DFT results

monoclinic hafnium oxide, W–Sr defect pair (W_Hf–Sr_Hf), charge -1, spin 1/2, about C1 symmetry, nucleus: W with 7 O at 1.88 to 2.23 Å, part of the defect and with the most spin by DD-PBE0 on HSE06 geometries -> net spin on the atom (in its Voronoi cell) 0.734 electrons
zinc-blende SiGe [#216], Mn at the Si position (Mn_Si), an ordered alloy, charge +1, spin 1, about Td symmetry, nucleus: Mn with 4 Ge at 2.51 Å, part of the defect and with the most spin by r²SCAN on HSE06 geometries (remark: may be spin-contaminated) -> net spin on the atom (in its Voronoi cell) 3.928 electrons
GaAs (gallium arsenide), vacancy–C defect pair (Va_As–C_As), charge -1, spin 1/2, about C1 symmetry, nucleus: Ga with 3 As at 2.48 to 2.49 Å, with the most spin by PBEsol on HSE06 geometries (remark: this charge is never the stable one) -> net spin on the atom (in its Voronoi cell) 0.324 electrons
4H-SiC [P63mc], B on Si's site next to C on Si's site, 4H polytype, charge 0, spin 1/2, on the quasi-cubic site of Si and the quasi-cubic site of Si, about C1 symmetry, nucleus: Si with 4 C at 1.88 to 1.92 Å, 4.31 Å from the atom with the most spin by r²SCAN on HSE06 geometries -> net spin on the atom (in its Voronoi cell) 0.013 electrons
Ge (germanium), N–Al defect pair (N_Ge–Al_Ge), at the measured lattice, charge -1, spin 1/2, about Cs symmetry, nucleus: Ge with 4 Ge at 2.45 Å, 4.05 Å from the atom with the most spin, mean of 2 alike by HSE06 hybrid DFT (remark: this charge is never the stable one) -> net spin on the atom (in its Voronoi cell) 0.036 electrons, net s spin on the atom (in its PAW sphere) 0.004 electrons, net p spin on the atom (in its PAW sphere) 0.016 electrons, net d spin on the atom (in its PAW sphere) 0.001 electrons
HfZrO4 (HZO) [#7], Ti–Sr defect pair (Ti_Hf–Sr_Hf), polar orthorhombic phase, Hf and Zr in alternate (001) planes, charge -1, spin 1/2, about C1 symmetry, nucleus: Hf with 7 O at 2.03 to 2.27 Å, 2.08 Å from the atom with the most spin by DD-PBE0 on HSE06 geometries (remark: this charge is never the stable one) -> net spin on the atom (in its Voronoi cell) -0.013 electrons
monoclinic ZrO2 [P21/c], C on O's site next to C on O's site, charge -1, spin 1/2, on the O site with 4 Zr at a mean 2.21 Å and the O site with 3 Zr at a mean 2.09 Å, about C1 symmetry, nucleus: Zr with 6 O at 2.08 to 2.29 Å and 1 C at 2.38 Å, 3.72 Å from the atom with the most spin by HSE06 hybrid DFT (remark: this charge is never the stable one) -> net spin on the atom (in its Voronoi cell) 0.065 electrons, net s spin on the atom (in its PAW sphere) 0.006 electrons, net p spin on the atom (in its PAW sphere) 0.002 electrons, net d spin on the atom (in its PAW sphere) 0.042 electrons, net f spin on the atom (in its PAW sphere) 0.001 electrons
GaP (gallium phosphide), Pt at the Ga position (Pt_Ga), charge +1, spin 1, about Cs symmetry, nucleus: P with 4 Ga at 2.36 Å, 5.95 Å from the atom with the most spin, mean of 2 alike by DD-PBE0 on HSE06 geometries (remark: the ground state is unsure) -> net spin on the atom (in its Voronoi cell) 0.028 electrons